{"compound": "TiTa2Ge2Si4", "space_group": "C2", "method": "MACE-MPA-0 (machine-learned potential)", "mean atomic volume [Å³/atom]": 14.8}
{"compound": "Pr2Cr3Mn9P7", "space_group": "P-6", "method": "DFT (PBE)", "mean atomic volume [Å³/atom]": 13.5}
{"compound": "Li3V3NbO8", "space_group": "C2/m", "system": "-1.5% biaxial strain in the (001) plane", "method": "PET-OMat-S (machine-learned potential)", "mean atomic volume [Å³/atom]": 10.4}
{"compound": "BiAlO3", "space_group": "P3m1", "method": "SevenNet-0+D3(BJ) (machine-learned potential)", "mean atomic volume [Å³/atom]": 13.1}